Computed values

PbSi4C5 (space group I-4m2)
functional: DFT-PBEsol
me*: 0.32 m_e

α-LiH2N (space group I-4), at 4 GPa
functional: GLLB-SC
me*: 0.60 m_e

ScInBi2O6 (space group R3)
functional: DFT (LDA)
me*: 0.76 m_e

LiAgCl2 (space group P4/mmm)
functional: DFT-PBEsol
me*: 0.29 m_e